Computed values

[HSE06@PBE] Pt2Hf2Se3S5, atomically thin sheet, +1.5% in-plane biaxial strain: E_vac − E_VBM = 6.26 eV
[DFT-PBE] SnZrS4, atomically thin sheet: E_vac − E_VBM = 6.58 eV
[HSE06@PBE] GeSb2SeTe3, sheet (remark: doubtful): E_vac − E_VBM = 5.05 eV
[DFT-PBEsol] Ga4TeSeS2, sheet, +4% biaxial strain in its plane (remark: doubtful): E_vac − E_VBM = 6.01 eV
[HSE03] GeSe, atomically thin sheet: E_vac − E_VBM = 4.41 eV
[DFT-PBE] WSSe, sheet, +1% biaxial strain in its plane: E_vac − E_VBM = 5.41 eV
[rSCAN] MoSeTe, atomically thin sheet, uniaxial strain of +1.5% in the sheet plane, transverse to the shortest primitive vector, no Poisson relaxation (remark: doubtful): E_vac − E_VBM = 5.82 eV
[DFT-r2SCAN] Y2Ge2S5, sheet: E_vac − E_VBM = 6.93 eV
[DFT-PBEsol] Ge2SSe, sheet, +1% biaxial strain in its plane: E_vac − E_VBM = 4.55 eV
[DFT-PBE] WSe2, sheet: E_vac − E_VBM = 5.10 eV
[MS2] CoBr2, atomically thin sheet, +1.5% in-plane biaxial strain: E_vac − E_VBM = 6.61 eV
[DFT-PBE] NbTaIn2P4Cl4, atomically thin sheet (remark: doubtful): E_vac − E_VBM = 6.14 eV